Calculated properties

Task: estimate the HSE06 result for RuIr2Si2 (P-3m1).
Answer: calculated energy gap 0.00 eV

Task: estimate the HSE06 result for Cu3SbTe4 (Fmm2) (I-4 order).
Answer: calculated energy gap 0.00 eV

Task: estimate the HSE06 result for LiNbO3-type MgTiO3 (+2% biaxial strain in the (0001) plane).
Answer: calculated energy gap 5.14 eV
When unstrained MgTiO3 (geikielite, R-3) is measured, the band gap is 3.7 eV.

Q: What does HSE06 give for Nb2VCr (P4/mmm)?
A: The calculated energy gap is 0.00 eV.

Task: estimate the GW (G₀W₀@r2SCAN) result for CdCoC4N4Se4 (I-4).
Answer: calculated energy gap 3.63 eV

Q: What does EV93 give for CuBeSe2 (I-42d)?
A: The calculated energy gap is 0.00 eV.

Q: What does PBEsol give for HfTiPt2Cu2In2 (I-4)?
A: The calculated energy gap is 0.00 eV.

Task: estimate the HSE06 result for K2Ge2Br4ICl (Pm).
Answer: calculated energy gap 3.17 eV

Task: estimate the HSE06 result for NbPb2S5Se (P3m1).
Answer: calculated energy gap 0.00 eV

Task: estimate the HISS result for C4H4N8O2 (P2_1/c).
Answer: calculated energy gap 4.02 eV

Q: What does TASK give for SiBr4 (I-43m) (at 1 GPa)?
A: The calculated energy gap is 5.64 eV.

Task: estimate the HSE06 result for Mn2CoS2O4 (Cm) (+1.6% uniaxial strain along [010]).
Answer: calculated energy gap 0.00 eV